DFT results

Ga-on-As substitution close to the interface of a pseudomorphic In0.5Ga0.5As layer on InP(001) (3.8 angstroms inside the In0.5Ga0.5As from interface 1, at a site with 2 Ga and 2 In bonds) was studied in HSE06 (remark: one site in one model; one charge is only metastable; this method missed its lab check), where its vertical CTL from q = +2 to q = +1 with respect to the In0.5Ga0.5As VBM equals -0.08 eV, its relaxation energy after the vertical transition from charge +2 to +1 equals 0.20 eV and its mass-weighted displacement ΔQ between charge states +2 and +1 equals 3.5 amu^½ Å.